With rev-vdW-DF2, we obtain for N₂H₄* → 2 NH₂* on Mo(110) with 2.3 EtCp/nm² preadsorbed (supercell area of 1.75 nm²) a breaking N–N bond length in the transition state of 1.77 Å, a ν‡ (magnitude of the imaginary frequency, fixed slab) of 583 cm⁻¹, a net atomic Bader charges summed over the adsorbate in the transition state of -0.20 e and a zero-point energy contribution to the forward activation barrier of -0.08 eV.